Formula  System  Functional  Remark  ΔW_sep per solute atom (Rice-Wang), solute at the most stable site of either fracture surface, negative for embrittlement [eV]
Y solute atom at the [1-10]-axis Σ3 symmetric tilt CSL boundary on the (111) plane of bcc Mo  area per solute atom of 0.69 nm²  PBEsol  only its sign in r2SCAN was checked against measurements  -2.12